{"formula": "MoWGe2Si2", "sg": "Aem2", "case": "(2,2) superlattice", "xc": "MACE-MPA-0 (machine-learned potential)", "ΔHf [eV atom⁻¹]": -0.22}
{"formula": "CuNiInSb", "sg": "Pm", "case": "1 + 1 superlattice", "xc": "LDA", "ΔHf [eV atom⁻¹]": -0.07}
{"formula": "CuAu-ordered Ga2SbAs", "sg": "P-4m2", "case": "1 + 1 superlattice", "xc": "LDA", "remark": "doubtful: the k-mesh, or the interpolation on it, may be too coarse", "θD from the mean sound velocity [K]": 279.0}
{"formula": "InAl2N3", "sg": "Imm2", "xc": "r2SCAN+rVV10", "effective mass of electrons [mₑ]": 0.24}